First-principles data

## potassium niobate/LaY₀.₅Al₀.₅O₃ interface, coherently strained to (001)-oriented SrTiO₃
a dielectric-dependent hybrid+SOC results
remark: this method failed a lab check: barrier for electrons
electron barrier from the first layer into the second: 3.767 eV